trigonal AlBInN$_3$ (P3m1) by PET-OMAD-S (machine-learned potential) => formation energy per atom -0.46 eV per atom